Computed values

## Sc5In2GaN8 (space group Cm, No. 8), +1.5% uniaxial strain along [100], other dimensions held
LAK results
hole effective mass mh* harmonically averaged over directions: 0.772 m₀

## CoNi2Si6 (space group Cmmm)
PET-OMat-S (machine-learned potential) results
cell volume per atom: 13.0 Å³ per atom

## Sn2SSe3 (space group C2, No. 5)
DFT-PBEsol results
electron effective mass m*: 0.18 m₀

## CoAl2O4 (space group Fd-3m), -1.2% uniaxial strain along [110]
rigid-ion Morse (force field) results
strain energy: 1.000 meV/atom
stress along the uniaxial loading direction (positive for tension): -2.882 GPa

## Y3AlAs4 (space group P3m1, No. 156), at 8 GPa
revPBE results
remark: doubtful: the cell's symmetry or starting geometry may have kept it from a lower structure
cell volume per atom: 26.1 Å³ per atom

## B2S2Te (space group I41md, No. 109), -3.6% uniaxial strain along [110], other dimensions held
DFT-HSE06 results
calculated VBM–CBM gap: 2.52 eV

## zinc-blende CdSe (space group F-43m), +3% uniaxial strain along [001]
DFT-r2SCAN results
lowest optical phonon frequency at Γ (imaginary shown as negative): 160.5 cm^-1

## K6FeO4 (space group P63mc, No. 186)
PBE+U results
cell volume per atom: 21.5 Å³ per atom

## W4N3 (space group I4/mmm, No. 139)
MACE-MPA-0 (machine-learned potential) results
lowest optical phonon frequency at Γ (imaginary shown as negative): -218.3 cm^-1

## NbW2Mo (space group Cmm2, No. 35), -3% biaxial strain in the (010) plane
PET-MAD-S 1.6 (machine-learned potential) results
cell volume per atom: 15.8 Å³ per atom

## MoSeO6 (space group Pmn21, No. 31)
rev-vdW-DF2 results
cell volume per atom: 14.4 Å³ per atom

## Hf2Ti2C3N (space group R3m, No. 160)
DFT-PBE results
cell volume per atom: 11.2 Å³ per atom